CoNiCu2 in P-6m2, #187, double counting: fixed, bands: pbesol, kelvin: 600
functional: PBEsol+DMFT at 600 K with a fixed double counting, paramagnetic, with an assumed rate for phonons
remark: sensitive to the assumed scattering
paramagnet's Seebeck coefficient at 600 K by DMFT: -31 μV/K

ditantalum silicide in I4/mcm, #140, spin-orbit: if heavy
functional: the Boltzmann equation for a metal (on r2SCAN's electron-phonon coupling, with PBEsol's spin-orbit correction)
phonon-limited resistivity at 300 K in r2SCAN, with any correction for spin-orbit coupling: 39.48 μΩ cm
phonon-limited resistivity at 300 K along the best direction in r2SCAN, with any correction for spin-orbit coupling: 30.51 μΩ cm
ratio of the highest to the lowest resistivity by direction in r2SCAN, with any correction for spin-orbit coupling: 1.52
mean free path of electrons at 300 K in r2SCAN, with any correction for spin-orbit coupling: 6.6 nm
Drude lifetime of the electrons at 300 K in r2SCAN, with any correction for spin-orbit coupling: 14.5 fs
resistivity at 300 K of a square wire 8 nm wide in r2SCAN, with any correction for spin-orbit coupling: 46.6 μΩ cm

SnSb2Te4 in P2/m, (111) surface
functional: r2SCAN+rVV10
surface energy: 0.32 J/m²

mercury(II) sulfide in Pnma, #62
functional: HSE06 with spin-orbit coupling where it matters, over all directions
mean electron mass: 0.38 electron masses
expt.: HgS (sphalerite, F-43m): electron mass = 0.045 m_e